Calculated properties

Pca2_1 HfO$_{2}$ (001) slab in vacuum (6 cation layers), polar axis along c, 1×2 cell, F⁻ adsorption on the positive face and F-for-O substitution on the negative face, 3 of each per 52 Å² cell by r2SCAN+rVV10 (remark: not checked against measurements; it may have no barrier to the lower form; only metastable) => vacuum level of the positively polarized surface relative to the negatively polarized surface -0.14 eV
a free-standing (0001) film of 3 cation layers cut from wurtzite (P63mc) GaN, 2×2 cell, with 3 × (OH⁻ added on the positive face and H⁺ added on the negative face) per 35 Å² cell by LDA on r2SCAN+rVV10 geometries (remark: not checked against measurements; sensitive to the arrangement of H) => vacuum level of the positively polarized surface relative to the negatively polarized surface 0.64 eV
Pca2_1 Hf$_{0.5}$Zr$_{0.5}$O$_{2}$ (100) slab in vacuum (4 cation layers), polar axis: c, ordering: alternate Hf and Zr planes, adsorbate loading per face: 2 H$_{2}$O per 26 Å² by LDA on r2SCAN+rVV10 geometries (remark: not checked against measurements; sensitive to the arrangement of H) => vacuum level of the positively polarized surface relative to the negatively polarized surface -0.24 eV
Pca2_1 ZrO$_{2}$ (011) slab in vacuum (8 cation layers), polar direction c, N-for-O substitution on the positive side and F-for-O on the negative side, each at 1 per 38 Å² by r2SCAN on r2SCAN+rVV10 geometries (remark: not checked against measurements) => vacuum level of the positively polarized surface relative to the negatively polarized surface -0.21 eV